Q: What does r2SCAN give for Zr12ZnIn3 (P4/mmm, no. 123)?
A: The unscreened plasma energy of free electrons is 3.30 eV, the lowest plasmon is 15.89 eV, the plasmonic quality −ε1/ε2 at 633 nm is 0.16, the sunlight absorbed by an opaque piece is 38 %, the daylight through a 10 nm film is 22 % and the width of hyperbolic range is 0.00 eV.

Task: estimate the r2SCAN result for CaCuSb (P63/mmc, no. 194).
Answer: interband ε2 (3 eV) 11 and interband ε2 (5 eV) 6.7

Q: What does r2SCAN give for Pd4Ag3Au2 (C2/m, no. 12)?
A: The interband ε2 (3 eV) is 11 and the interband ε2 (5 eV) is 4.8.

Task: estimate the r2SCAN+rVV10 result for Th2Ga2Te (R-3m, no. 166).
Answer: volume 25.9 Å³/atom

Q: What does r2SCAN give for ScTa4Ru5 (P4/mmm, no. 123)?
A: The mean Bader basin volume (Sc) is 9.9 Å³, the mean Bader basin volume (Ta) is 13.5 Å³ and the mean Bader basin volume (Ru) is 19.0 Å³.

Task: estimate the r2SCAN+U result for FeVO3 (P21/c).
Answer: net magnetic moment 0.00 μB/atom
Experiment gives FeVO3 (phase not stated) a saturation moment per atom of 0.03 μB (4.2 K, at 11 kG, weak net moment, vibrating coil magnetometer).

Task: estimate the r2SCAN+rVV10 result for GdYAsI2 (P3m1, no. 156).
Answer: volume 32.0 Å³/atom

Task: estimate the r2SCAN result for MoSi2-type Hf2Cu (I4/mmm, no. 139).
Answer: states at Fermi level with spin-orbit coupling 0.47 per eV per atom and cohesive energy with spin-orbit coupling 5.47 eV/atom

Task: estimate the r2SCAN result for Tl3CuCd2F9 (C2/m).
Answer: effective density of valence states at 300 K 1.3e+20 per cm³, distance to the next valence band of its spin 0.92 eV and distance to the valence top of the other spin 0.71 eV

Task: estimate the r2SCAN result for LaPt2Ge2 (P4/nmm, no. 129).
Answer: permittivity at 633 nm (ε1) -3.4 and permittivity at 633 nm (ε2) 13

Task: estimate the r2SCAN result for MnCoNi14 (Amm2, no. 38).
Answer: resistivity times mean free path along worst axis 11.0 ×10⁻¹⁶ Ω m² and spin polarisation of current 65 %

Q: What does r2SCAN give for La2PtAu3Ga4 (P-4m2, no. 115)?
A: The width of hyperbolic range is 0.00 eV and the mean interband ε2 from 800 to 2500 nm is 40.

Q: What does r2SCAN+rVV10 give for RaSn3Br8 (R-3m, no. 166)?
A: The nearest neighbours (Sn–Br) is 2.97 Å and the nearest neighbours (Ra–Br) is 3.27 Å.

Q: What does r2SCAN give for Pr2Co15Al2 (R-3m, no. 166)?
A: The nearest neighbours (Co–Co) is 2.36 Å, the nearest neighbours (Co–Al) is 2.55 Å and the nearest neighbours (Pr–Co) is 2.93 Å.

Task: estimate the r2SCAN result for Sc2RuP (Amm2, no. 38).
Answer: electrons per atom (filled shells, Sc 3d) 1.8, band centre from the Fermi level (filled shells, Sc 3d) -2.17 eV, electrons per atom (filled shells, Ru 4d) 7.6, band centre from the Fermi level (filled shells, Ru 4d) -2.28 eV, electrons per atom (filled shells, P 3p) 3.9 and band centre from the Fermi level (filled shells, P 3p) -4.04 eV

Q: What does r2SCAN give for Ti5Mn4Ga (P4/mmm, no. 123)?
A: The electrons per atom (filled shells, Ti 3d) is 2.9, the band centre from the Fermi level (filled shells, Ti 3d) is -1.76 eV, the electrons per atom (filled shells, Mn 3d) is 5.9, the band centre from the Fermi level (filled shells, Mn 3d) is -1.73 eV, the electrons per atom (filled shells, Ga 4s) is 1.2 and the band centre from the Fermi level (filled shells, Ga 4s) is -6.99 eV.